DFT-PBEsol gives V<sub>B</sub> (q = 0) in BAs (I-4m2) (in-plane strain: -0.8% biaxial, plane: (001), cell size: 32 atoms, μ_B at the B-rich limit) (remark: doubtful: it includes the strain energy of another functional's geometry) an energy of formation of 2.5 eV.